Calculations on Cu2CoAl2 (space group I4/mmm) with PET-OMat-S (machine-learned potential) (remark: without LO-TO splitting) yield a highest zone-center phonon of 331 cm⁻¹.
With r²SCAN, we obtain for Pb3MoO6 (space group C2/m) (-2% isotropic strain within the (001) plane) a volume of 15.2 Å³ per atom.
With RPA@r2SCAN, we obtain for NbMo2SiC4 (space group P3m1) (P3m1 ordered phase, 40% dissimilar pairs) an energy relative to the P3m1 order with 20% unlike pairs of 23.59 meV/atom.
With rVV10, we obtain for TaWSn2S8 (space group P3m1) a volume of 21.2 Å³ per atom.
With r²SCAN, we obtain for RbCuF6 (space group R-3m) (lattice parameters set to RbAgF6 values) a hole mass (harmonic mean over directions) of 4.733 m_e.
With GGA-PBEsol, we obtain for NiCo2TiO6 (space group R3) a volume of 9.0 Å³ per atom.
Calculations on Ta2C3 (space group Cmcm) with r2SCAN-L (remark: doubtful: it includes the strain energy of another functional's geometry) yield a formation energy of 0.34 eV per atom.
Calculations on LiGaMn2O6 (space group R3) (ferromagnetic (0001) sheets with alternating magnetization) with LMBJ yield a largest spin moment on one atom of 2.487 μB.
Calculations on BaCaCd2Bi4 (space group Imma) with GGA-PBEsol yield a lattice constant a of 6.591 Å, a lattice constant b of 6.599 Å, a density of 8.545 g/cm³ and a mean distance to the nearest neighbour of 3.170 Å.
With PBEsol+DMFT, we obtain for SnMoS2Se2 (space group Pm) a largest lasting moment of a d shell in the paramagnet of 0.296 μB, a largest instantaneous moment of a d shell of 1.851 μB and a mass enhancement of the quasiparticles of 1.193.
Calculations on ZrGe3 (space group Cmcm) with r²SCAN yield a shear modulus (Hill average) of 69.00 GPa, a Young's modulus (Hill average) of 170.4 GPa, a Poisson's ratio (Hill average) of 0.235, a longitudinal speed of sound in a polycrystal of 5.335 km/s, a transverse speed of sound in a polycrystal of 3.141 km/s and an elastic Debye temperature of 392.9 K.
Calculations on MgMn2NbO6 (space group P1) with optPBE-vdW yield a volume of 11.1 Å³ per atom.
Calculations on CaMg2S3 (space group C2/m) with HSE yield an energy relative to the Immm order of -9.354 meV/atom.
With r²SCAN, we obtain for Zr3Pd5 (space group P4/mmm) (+0.75% axial strain in the [110] direction) a density of states within about 0.2 eV of the Fermi level of 0.498 states/eV per atom, an energy relative to the unstrained cell of 0.613 meV/atom and a uniaxial stress, positive in tension of 1.549 GPa.
With DFT-LDA, we obtain for C2H8ClNOGe (space group P-1) (at 1.5 GPa) a hole mass (harmonic mean over directions) of 2.793 m_e.
With r²SCAN, we obtain for Cd5HgS5Te (space group P3m1) a volume of 27.1 Å³ per atom.
With AM05, we obtain for Ca6Ga2O (space group Fm-3m) (remark: doubtful: it includes the strain energy of another functional's geometry) a formation energy of -0.86 eV per atom.
Calculations on BaC2 (space group C2/m) (lattice parameters set to CaC2 values) with HSE yield a mean distance to the nearest neighbour of 1.677 Å and a mean distance from the Ba site to its 9 nearest neighbours of 2.786 Å.
With optB88-vdW, we obtain for orthorhombic CuGeO3 (remark: doubtful: the run may have ended in a false, metastable or unconverged electronic or spin state) a magnetic moment of 0.00 μB per atom.
Calculations on CdClI (space group P-1) (Cm ordered phase, 58% dissimilar pairs) with MACE-MPA-0+D3(BJ) (machine-learned potential) yield a volume of 31.1 Å³ per atom.
With MACE-MPA-0 (machine-learned potential), we obtain for GdPdGe (space group P-62m) a formation energy of -0.88 eV per atom.
Calculations on V3Se4Te2 (space group P-6m2) with r2SCAN+D3(BJ) yield a volume of 22.7 Å³ per atom.
With HSE12, we obtain for SrHfSb2O8 (space group P-3) (lattice parameters set to SrHfP2O8 values) a theoretical band gap of 4.31 eV.
With r²SCAN, we obtain for Ag2ZnGeTe4 (space group I-42m) a formation energy of -0.19 eV per atom.